Computed values

According to PBE0, Si-site Mg paired with O-site C (MgSi–CO) in α-quartz SiO$_{2}$ (remark: C_O–Mg_Si(-3) may not be converged; C_O–Mg_Si(-4) may not be converged) has an E(3-/4-) - E$_{VBM}$ of 8.08 eV.